{"formula": "monoclinic AlLaSiO5", "sg": "C2/c", "xc": "OFR2", "cell volume per atom [Å3/atom]": 11.4}
{"formula": "Y2Rh5As2", "sg": "P4/mmm", "case": "Ni substituting for Rh (14-fold site), 1 in 20", "xc": "vdW-DF-C09", "remark": "doubtful: it includes the strain energy of another functional's geometry", "ΔE_sub [eV]": 0.43}
{"formula": "HfSeHBr", "case": "Vac_Se[0] defect in a sheet, relative to the pure elements, supercell of 36 atoms", "xc": "WC", "remark": "doubtful: it includes the strain energy of another functional's geometry", "E_form [eV]": 3.23}
{"formula": "orthorhombic GaNi2Ca2C", "sg": "Immm", "case": "Ga_Ca[0] defect, 24-atom supercell", "xc": "r2SCAN+rVV10", "near-Fermi-level density of states (DOS, window half-width ≈ 0.4 eV) [states/eV per atom]": 0.395}